Hf5TaFe4 (space group P4/mmm)
functional: DFT-PBEsol
remark: without LO-TO splitting
highest optical phonon frequency at Γ: 244 cm⁻¹

Pd<sub>6</sub>Au<sub>2</sub>Ag (space group C2/m)
functional: DFT-PBEsol
remark: without LO-TO splitting
highest optical phonon frequency at Γ: 200 cm⁻¹

SrGeSe<sub>3</sub> (space group C2/m)
functional: PET-MAD-S 1.6 (machine-learned potential)
remark: without LO-TO splitting
highest optical phonon frequency at Γ: 316 cm⁻¹

Zn<sub>2</sub>SnSiN<sub>4</sub> (space group Pmn2<sub>1</sub>)
functional: MACE-MPA-0 (machine-learned potential)
remark: without LO-TO splitting
highest optical phonon frequency at Γ: 744 cm⁻¹